Simulation summary

Within hybrid DFT (HSE06), the In_{Al} defect in Al₂CS (P4̄m2, #115) (substitution level 1/16) is found to have a ΔE_sub of 1.75 eV.
Within DFT (r2SCAN), N substituting for C (site 4 of 5) in Nb4W2C5 (C2) (1 in 15) is found to have a ΔE_sub of -0.27 eV.
A (010) surface slab of Cu₂S₃Sn (thickness t ≈ 11 Å (ordered-cell indices)) was studied in DFT (PBEsol), where its near-Fermi-level density of states (DOS, window half-width ≈ 0.2 eV) equals 0.039 states/eV per atom.
SrYIr4 (F-43m) was studied in r2SCAN+D3(BJ)+SOC, where its near-Fermi-level density of states (DOS, window half-width ≈ 0.4 eV) equals 0.771 states/eV per atom.
Hg substituting for Al in Y3AlC (Pm-3m) (1 in 8) was studied in optB86b-vdW (remark: doubtful), where its net spin magnetic moment per cell equals 0.004 μB and its highest spin moment of any atom equals 0.000 μB.
Within DFT (r2SCAN), a neutral Y vacancy (next to 3 P and 2 Se) in Y8P4Se3 (C2/m) (30-atom cell, from the pure elements) is found to have an E_f of 3.07 eV.
Within DFT (PBEsol), the Cr_{Fe} defect (site 1 of 3) in Co₅Fe₃ (P4mm, #99) (substitution level 1/12) (remark: doubtful) is found to have a near-Fermi-level density of states (DOS, window half-width ≈ 0.4 eV) of 1.002 states/eV per atom, a spin polarization P close to the Fermi level of -50.74 %, a net spin magnetic moment per cell of 58.41 μB and a highest spin moment of any atom of 2.678 μB.
Within hybrid DFT (HSE06), AlNi₁₂Si₃ (P4/mmm, #123) is found to have a near-Fermi-level density of states (DOS, window half-width ≈ 0.4 eV) of 0.537 states/eV per atom.
The N_{S} defect (site 5 of 10) in Mo₂NbS₁₀Ta₂ (P1, #1) (substitution level 1/20) was studied in HSE06+D3(BJ), where its ΔE_sub equals 1.87 eV.
Li substituting for Co in Na2CoSe2 (Ibam) (1 in 6) was studied in PBEsol+DMFT (remark: not the ground state), where its long-time d-shell moment in the paramagnet (maximum over sites) equals 1.980 μB and its highest instantaneous on-site magnetic moment of the d electrons equals 2.162 μB.
Within DFT (PBEsol), a (100) film of Sc2AlN3 (about 11 Å thick ({211} on the underlying cubic axes), with Y for the outermost Sc) is found to have a WF of 3.22 eV.
Within PET-OMat-S (machine-learned potential), the In_{Au} defect in AuBaGe (P2₁3, #198) (substitution level 1/8) is found to have a ΔE_sub of 0.73 eV.
Within r2SCAN+D3(BJ), a nanosheet of S₂Sb (C2/m, #12) (4-layer stack) is found to have an electron affinity χ of 3.73 eV.
Ge₆Nb₂W (C222, #21) was studied in DFT (PBEsol), where its compression modulus equals 168 GPa.
Cs2KRbCa4Bi4 (I4mm) was studied in DFT (PBEsol) (remark: doubtful), where its hole effective mass mh* harmonically averaged over directions equals 3.948 m₀.
Within DFT (r2SCAN), CuHfNS (R3̄m, #166) is found to have a hole effective mass mh* harmonically averaged over directions of 0.948 m₀.